Computed values

Crystal & Space group & Functional & Result \\
\hline
trigonal NaCaBiCl$_6$ & #149 & r2SCAN+rVV10, averaged at 300 K & mean hole mass 1.17 mₑ \\
rhombohedral Na$_2$TeBr$_6$ & #148 & r2SCAN, averaged at 300 K & mean hole mass 7.09 mₑ \\
hexagonal InGaO$_3$ & #194 & r2SCAN+rVV10, averaged at 300 K & mean hole mass 2.60 mₑ \\
scheelite-type lead tungstate & #88 & a calculation of effective masses (r2SCAN on HSE06+D3's structure, without spin-orbit coupling) & mean hole mass 1.61 mₑ; density-of-states mass of the electrons 4.53 mₑ; electron mass in the lightest direction 0.76 mₑ; electron mass in the heaviest direction 18.08 mₑ; electrons' distance to the next band at their edge 0.59 eV; density-of-states mass of the holes 4.71 mₑ \\
rhombohedral thallium hexafluoroantimonate (TlSbF$_6$) & #148 & r2SCAN+rVV10, averaged at 300 K & mean hole mass 4.63 mₑ \\
HgCd2F6 & P-3m1 & r2SCAN+rVV10, averaged at 300 K & mean hole mass 4.26 mₑ \\
PbGeO3 & R-3 & r2SCAN, averaged at 300 K & mean hole mass 1.22 mₑ \\
CaPb(BO3)2 & R-3 & a calculation of effective masses (r2SCAN on HSE06+D3's structure, without spin-orbit coupling) & mean hole mass 2.62 mₑ; density-of-states mass of the electrons 1.15 mₑ; electron mass in the lightest direction 0.74 mₑ; electron mass in the heaviest direction 3.66 mₑ; electrons' distance to the next band at their edge 4.57 eV; density-of-states mass of the holes 7.75 mₑ \\
TlGeCl2F & P21/m & r2SCAN, averaged at 300 K & mean hole mass 2.33 mₑ \\
hexagonal YInF$_6$ & #174 & r2SCAN+rVV10, averaged at 300 K & mean hole mass 9.62 mₑ \\
ScInF6 & P312 & r2SCAN+rVV10, averaged at 300 K & mean hole mass 17.32 mₑ \\
dolomite-type barium titanium borate & - & r2SCAN+rVV10, averaged at 300 K & mean hole mass 2.38 mₑ \\
trigonal ScWReO$_8$ & #156 & r2SCAN, averaged at 300 K & mean hole mass 7.20 mₑ \\
Pb2CdTeO6 & R-3 & r2SCAN+rVV10, averaged at 300 K & mean hole mass 1.61 mₑ \\
HgTh(AsO4)2 & I-4m2 & r2SCAN+rVV10, averaged at 300 K & mean hole mass 1.24 mₑ \\
beta-GaAlO$_3$ & - & r2SCAN+rVV10, averaged at 300 K & mean hole mass 3.40 mₑ \\
vacancy-ordered double perovskite cesium hexachlorostannate & - & r2SCAN+rVV10, averaged at 300 K & mean hole mass 2.47 mₑ \\
Li2PbF6 & P-31m & r2SCAN+rVV10, averaged at 300 K & mean hole mass 7.76 mₑ \\
AsClF4 & #44 & r2SCAN+rVV10, averaged at 300 K & mean hole mass 26.15 mₑ \\
BiZnO2Cl & P21/m & r2SCAN+rVV10, averaged at 300 K & mean hole mass 1.73 mₑ \\
orthorhombic cesium metatitanate (Cs$_2$TiO$_3$) & #63 & r2SCAN+rVV10, averaged at 300 K & mean hole mass 8.36 mₑ \\
LiBiMgCl6 & P312 & r2SCAN+rVV10, averaged at 300 K & mean hole mass 1.93 mₑ \\
rhombohedral Na$_2$ZrBr$_6$ & #148 & r2SCAN, averaged at 300 K & mean hole mass 1.23 mₑ \\
SnCl2F2 & I4/mmm & r2SCAN+rVV10, averaged at 300 K & mean hole mass 7.39 mₑ \\